Simulation summary

Compound	Space group	Functional	Volumetric mass density [g/cm^3]	E_compound − E_competing phases [meV per atom]	Cohesive energy per atom [eV per atom]
CuCr3TeS4	Pna21	r2SCAN meta-GGA	4.79	84	3.91